First-principles data

formula & case & method & remark & result \\
\hline
As-site-doped AlAs (F-43m) with 3.4×10²⁰ O atoms per cm³ (1.56% of that sublattice) & periodic array of neutral dopants, at the undoped r2SCAN lattice, site symmetry 3m, no spin-orbit coupling & r2SCAN & not checked against measurements & VBM shift upon doping, with host-core alignment -0.010 eV; unfolded spectral weight of the valence band maximum 94 %; O-projected weight of the valence-band edge 0.2 %; valence band edge spin splitting (minority minus majority) 0.005 eV; host-core-aligned shift of the conduction band minimum (CBM) with doping 0.033 eV; conduction-band-edge spectral weight after doping 92 % \\
Sb-site-doped InSb (F-43m) with 2.3×10²⁰ Ge atoms per cm³ (1.56% of that sublattice) & periodic array of neutral dopants, at the undoped r2SCAN+rVV10 lattice, no spin-orbit coupling & r2SCAN & not checked against measurements & VBM shift upon doping, with host-core alignment 0.031 eV; unfolded spectral weight of the valence band maximum 99 %; Ge-projected weight of the valence-band edge 1.5 %; host-core-aligned shift of the conduction band minimum (CBM) with doping 0.012 eV; conduction-band-edge spectral weight after doping 100 %; percentage contribution of germanium to the conduction band minimum (CBM) 0.8 % \\
InGaZnO4 (R3m) with Tl on 6.25% of the Zn sites (7.7×10²⁰ cm⁻³) & crystal with Ga and Zn in separate layers, periodic array of neutral dopants, at the undoped r2SCAN lattice, no spin-orbit coupling & r2SCAN & not checked against measurements & VBM shift upon doping, with host-core alignment -0.051 eV; unfolded spectral weight of the valence band maximum 94 %; Tl-projected weight of the valence-band edge 0.3 %; host-core-aligned shift of the conduction band minimum (CBM) with doping -0.181 eV; conduction-band-edge spectral weight after doping 93 %; percentage contribution of thallium to the conduction band minimum (CBM) 6.9 % \\
Cl-substituted cubic SrTiO3 (Pm-3m) ([Cl] = 6.2×10²⁰ cm⁻³, 1.23% of O sites) & periodic array of neutral dopants, at the undoped r2SCAN lattice, no spin-orbit coupling & r2SCAN & not checked against measurements; forms that distort the whole host were lower & VBM shift upon doping, with host-core alignment -0.035 eV; unfolded spectral weight of the valence band maximum 97 %; Cl-projected weight of the valence-band edge 0.4 %; host-core-aligned shift of the conduction band minimum (CBM) with doping 0.028 eV; conduction-band-edge spectral weight after doping 97 %; percentage contribution of chlorine to the conduction band minimum (CBM) 0.2 % \\
F-doped 2H-WSe2 (P63/mmc, 6.25% of Se sites substituted, 2.0×10²¹ cm⁻³) & bulk layered crystal, periodic array of neutral dopants, at the undoped r2SCAN+rVV10 lattice, site symmetry m, no spin-orbit coupling & HSE06 on r²SCAN+rVV10 geometries & not checked against measurements; another form is close in energy, and other methods may prefer it & VBM shift upon doping, with host-core alignment -0.040 eV; unfolded spectral weight of the valence band maximum 95 %; F-projected weight of the valence-band edge 0.5 %; valence band edge spin splitting (minority minus majority) 0.053 eV; host-core-aligned shift of the conduction band minimum (CBM) with doping 0.030 eV; conduction-band-edge spectral weight after doping 66 % \\
2H-MoSe2:Br (P63/mmc, [Br] = 6.7×10²⁰ cm⁻³, 2.08% of Se sites) & bulk layered crystal, periodic array of neutral dopants, at the undoped r2SCAN+rVV10 lattice, no spin-orbit coupling & r²SCAN on r²SCAN+rVV10 geometries & not checked against measurements & VBM shift upon doping, with host-core alignment -0.023 eV; unfolded spectral weight of the valence band maximum 99 %; Br-projected weight of the valence-band edge 0.1 %; host-core-aligned shift of the conduction band minimum (CBM) with doping -0.066 eV; conduction-band-edge spectral weight after doping 90 %; percentage contribution of bromine to the conduction band minimum (CBM) 1.8 % \\
In-site-doped InSb (F-43m) with 4.5×10²⁰ Cd atoms per cm³ (3.12% of that sublattice) & periodic array of neutral dopants, at the undoped r2SCAN+rVV10 lattice, no spin-orbit coupling & LAK on r²SCAN geometries & not checked against measurements & VBM shift upon doping, with host-core alignment 0.064 eV; unfolded spectral weight of the valence band maximum 98 %; Cd-projected weight of the valence-band edge 1.3 %; host-core-aligned shift of the conduction band minimum (CBM) with doping 0.059 eV; conduction-band-edge spectral weight after doping 98 %; percentage contribution of cadmium to the conduction band minimum (CBM) 0.9 % \\
wurtzite CdS, space group P6₃mc (No. 186), doped with Ga at 1.39% of the Cd sites (2.8×10^20 cm^-3) & periodic array of neutral dopants, at the undoped r2SCAN+rVV10 lattice, no spin-orbit coupling & r2SCAN & not checked against measurements & VBM shift upon doping, with host-core alignment -0.025 eV; unfolded spectral weight of the valence band maximum 98 %; Ga-projected weight of the valence-band edge 0.0 %; host-core-aligned shift of the conduction band minimum (CBM) with doping -0.057 eV; conduction-band-edge spectral weight after doping 98 %; percentage contribution of gallium to the conduction band minimum (CBM) 1.9 % \\
GaAlAs2 (P-4m2) with Se on 1.56% of the As sites (3.4×10²⁰ cm⁻³) & ordered alloy, periodic array of neutral dopants, at the undoped r2SCAN lattice, no spin-orbit coupling & TASK on r²SCAN geometries & not checked against measurements & VBM shift upon doping, with host-core alignment -0.028 eV; unfolded spectral weight of the valence band maximum 98 %; Se-projected weight of the valence-band edge 0.5 %; host-core-aligned shift of the conduction band minimum (CBM) with doping -0.046 eV; conduction-band-edge spectral weight after doping 97 %; percentage contribution of selenium to the conduction band minimum (CBM) 1.6 % \\